DFT results

SCAN+rVV10 gives rhombohedral Sn2TaSe6 (R-3, rhombohedral) an average volume per atom of 26 Å³/atom. r2SCAN+SOC predicts that a Cd dopant on a Ga site (CdGa) in tetragonal LaRu2Ga2B (P4/mmm, tetragonal) (sublattice concentration 1/8) (remark: doubtful: it includes the strain energy of another functional's geometry) has a substitutional energy of 1.2 eV. DFT-HSE06 predicts that an In dopant on a Mg site (InMg) (site 2 of 2) in rhombohedral SrMg2Pt (R3m, rhombohedral) (6.25% In substitution) has a near-Fermi-level density of states (DOS, window half-width ≈ 0.4 eV) of 0.474 states/eV per atom. DFT (LDA) gives a neutral Bi vacancy (site 1 of 2) in LiRuBi2O6 (R3) (30-atom cell) (remark: not the ground state) a total spin magnetic moment of the cell of 0.002 μB and a maximum atom-resolved spin moment of 0.001 μB.